HSE06 gives the (001) surface of TiTaMo2 (Cmcm) (9.0 Å film) a density of states within about 0.2 eV of the Fermi energy of 0.742 states/eV per atom.
HSE06 predicts that the (110) face of Ti-Ta-Bi compound Ti2TaBi (P4/mmm, #123) (12.3 Å thick) has a calculated band gap Eg of 0.0 eV.
HSE06 gives MgCr4S8 (R-3m) a density of states within about 0.4 eV of the Fermi energy of 0.257 states/eV per atom, a DOS spin polarization near EF of 78.16 % and a largest on-site spin moment of 2.973 μB.
BEEF-vdW predicts that a Ba-for-Sr substitution (Ba_Sr) in Sr-Ag-Ga-Sn compound Sr2Ag4GaSn3 (C222, #21) (site fraction 1/6) has a density of states within about 0.4 eV of the Fermi energy of 0.507 states/eV per atom.
HSE06 predicts that a Pb-for-Sn substitution (Pb_Sn) (site 2 of 6) in Sn3GeSi2 (Cm, #8) (site fraction 1/18) has a substitution energy of 0.6 eV.
SCAN+rVV10 predicts that the (110) surface of WMoPt4 (P4/mmm) (7.8 Å film) has a density of states within about 0.2 eV of the Fermi energy of 0.831 states/eV per atom.
PBEsol gives the (11-20) face of FrRuF6 (francium ruthenium fluoride) (R-3m, #166) (8.1 Å thick) an ionization potential (IP) of 7.5 eV.
r2SCAN gives an As-for-S substitution (As_S) in KScS2 (potassium scandium sulfide) (R-3m, #166) (site fraction 1/14) a cell length a of 3.830 Å, a c lattice constant of 21.98 Å, an average distance from the dopant site to its 3 nearest neighbors of 2.742 Å and a relative change in volume per atom of 1.204 %.
r2SCAN predicts that a Na-for-Mg substitution (Na_Mg) in MgSiO3 perovskite (site fraction 1/8) has a total magnetization of the cell of 1 μB and a largest on-site spin moment of 0.101 μB.
HSE06 gives the (100) face of Pb2FeTaO6 (lead iron tantalum oxide) (I4/m, #87) (5.6 Å thick) (remark: not the ground state) a calculated band gap Eg of 3.3 eV.
HISS gives the (10-10) face of Cu2Sb3 (copper antimonide) (R-3c, #167) (8.1 Å thick) (remark: doubtful: it includes the strain energy of another functional's geometry) a surface energy σ of 0.4 J/m².
HSE06 predicts that a (110) thin film of Y-Ni-In compound Y2NiIn (roughly 7 angstroms thick, using the ordered phase's crystallographic axes, outermost indium atoms replaced by magnesium) has a calculated band gap Eg of 0.0 eV.